Simulation summary

We ran Boltzmann equation in PET-MAD (on a structure that the potential relaxed and DFT didn't) on tetragonal AcTaO₄ [I4₁/a] (temperature: 600) and found that its Λ at κ_cum/κ_L = 0.5 (MLP-based phonon BTE, 600 K) is 6.7 nm. When orthorhombic HgCd₂Br₆ [C222] is calculated with r2SCAN+rVV10, the calculated Kane parameter E_p for the transition across the lowest direct bandgap is 3.24 eV. We ran HSE on hexagonal ThOBr₂ [P6₃/mmc] and found that its calculated direct band gap is 4.18 eV. We ran HSE on cubic SrMg₂F₆ [Fm3̄m] and found that its E_form is -3.8 eV atom⁻¹. When rhombohedral NaNbTe₂ [R3m] is calculated with r2SCAN+rVV10 with independent particles and G0W0's gap, at long wavelengths, the Δn(ω→0) in the IPA is 0.860 and the n(0) (IPA) is 3.67. When rutile (titania) (gap: HSE06, wavelength: 589, thickness: 500) is calculated with an independent-particle absorption spectrum (r2SCAN+rVV10, shifted to HSE06's gap), the ν_d is 16.1. When monoclinic BaAuI₃ [Cm] is calculated with r²SCAN, the magnetization M is 0.0 μB/atom. We ran r²SCAN on cubic Li₁₇Sr₆Rh₆ [Fm3̄m] and found that its V/N is 20 A^3/atom. When CsRb2BiF6 [Pmmm] is calculated with HSE, the density ρ is 5.00 g cm⁻³ and the energy relative to the most stable decomposition products is 85 meV/atom. We ran r²SCAN on BaCa2Au4 [Immm] and found that its magnetization M is 0.0 μB/atom. We ran a calculation of effective masses (r2SCAN on HSE06's structure, without spin-orbit coupling) on hexagonal NaBeP [P6₃/mmc] and found that its hole effective mass in the lightest direction is 0.40 m₀, its highest hole effective mass in any crystal direction is 8.63 m₀, its splitting between the top two valence bands at the VBM is 0.00 eV, its minimum energy separation to the next conduction band for states near the CBM is 0.40 eV, its smallest separation ΔE_min to the next band for near-edge hole states is 0.00 eV and its larger of mean m_e* and mean m_h* at the r²SCAN level is 0.62 m₀. When tetragonal Rh₂CoGa [P4/mmm] is calculated with r²SCAN, the maximum atomic magnetic moment μ_max is 2.29 Bohr magnetons, the saturation magnetisation μ_0M_s is 0.69 T, the magnitude of the spin polarization at the Fermi level is 74 % and the energy change from FM to the most stable non-FM ordering is 50 meV per magnetic atom. We ran r²SCAN on SrHf2N3 [P-3m1] and found that its V/N is 13 A^3/atom. We ran r²SCAN on trigonal LaAcO₃ [P3m1] (temperature: 300) and found that its four-phonon scattering rate of heat-carrying phonons normalized to their total rate at 300 K (Boltzmann equation, r2SCAN functional) is 12 % and its r2SCAN BTE mean free path Λ_50 at 50% thermal conductivity accumulation at 300 K is 17.8 nm. We ran a learned potential, which relaxed it where DFT didn't on Ti2NbP2H2 [R-3m] and found that its relaxed volume (MLIP only) is 11.88 A^3/atom, its ΔE_f (MLIP-only relaxation) is -0.830 eV atom⁻¹ and its energy above hull (E_hull) from relaxation with only a machine learning interatomic potential is 41 meV/atom. When tetragonal Li₂CuBN₂ [I4/mmm] is calculated with HSE, the calculated E_g is 2.0 eV. When La2UO6 [P-3m1] (temperature: 300) is calculated with Boltzmann equation in PET-OMat, on a structure that the potential relaxed and DFT didn't, the average κ_L at 300 K (MLIP, BTE) is 4.32 W m-1 K-1, the lattice thermal conductivity (LTC) along the highest-LTC direction, MLFF-based BTE, 300 K is 4.46 W m-1 K-1, the lattice thermal conductivity along the least conductive direction at 300 K (BTE, machine-learned potential) is 4.03 W m-1 K-1, the ratio of maximum to minimum directional lattice thermal conductivity at 300 K from the Boltzmann transport equation with a machine learning interatomic potential is 1.11, the isotropic average of κ_l at 300 K in the absence of isotopic disorder (MLFF-based Boltzmann transport calculation) is 4.33 W m-1 K-1 and the average phonon broadening relative to mode frequency at 300 K from the BTE with a machine-learning force field is 3.3 %. When orthorhombic Ca₃Ga₂Ge [Cmcm] is calculated with r2SCAN+rVV10, the calculated E_g is 0.0 eV. We ran r²SCAN on orthorhombic Cs₄NaGaO₄ [I222] and found that its V/N is 23 A^3/atom. We ran GGA-PBEsol on hexagonal CsLaO₂ [P6₃/mmc] (remark: without LO-TO splitting) and found that its highest-frequency Γ mode without LO–TO splitting is 422 cm^-1. When tetragonal TlCuO [I4̄m2] is calculated with r2SCAN, averaged at 300 K, the avg. m_h* is 1.951 m₀. When LaScSe3 [Cmcm] is calculated with rev-vdW-DF2, the V/N is 25 A^3/atom. We ran r²SCAN on hexagonal actinium trichloride [P6₃/m] and found that its density ρ is 4.71 g cm⁻³, its energy relative to the most stable decomposition products is -1463 meV/atom and its cohesive energy is 4.74 eV atom⁻¹. Experimentally, it has a density of 4.81 g/cm³. We ran r²SCAN on orthorhombic LaAgNb₄O₁₂ [Pmc2₁] and found that its magnetization M is 0.0 μB/atom. When orthorhombic KNbB₂O₆ [Pmn2₁] is calculated with r2SCAN, of the electrons alone, at long wavelengths, the refractive index is 1.771 and the birefringence is 0.030. When rhombohedral Ca₅MgW₂O₁₂ [R3] is calculated with r²SCAN, the E_form is -3.0 eV atom⁻¹. We ran r²SCAN on NaScSi2O6 [C2/c] (remark: without LO-TO splitting) and found that its highest-frequency Γ mode without LO–TO splitting is 1031 cm^-1. We ran r2SCAN+rVV10 on Y3Ag3Hg2 [P-62m] and found that its E_form is -0.3 eV atom⁻¹. When rhombohedral Ti₃B₄C [R3̄m] is calculated with the learned potential PET-MAD, at its own relaxed structure and not DFT's, the equilibrium volume predicted by a machine-learned interatomic potential is 8.98 A^3/atom, the MLIP formation energy (MLIP-relaxed structures) is -1.097 eV atom⁻¹ and the machine-learned force field energy above the hull of competing phases at MLFF-optimised geometries is -9 meV/atom. We ran r²SCAN on tetragonal LaBiO₂Se [I4mm] (no spin) and found that its density ρ is 7.79 g cm⁻³ and its cohesive energy is 5.11 eV atom⁻¹. When monoclinic K₂Ga₂Al₃F₁₃ [C2/m] is calculated with r2SCAN+rVV10, the V/N is 14 A^3/atom. When tetragonal Rb₂SrSb₂O₇ [I4/mmm] is calculated with r²SCAN, the magnetization M is 0.0 μB/atom.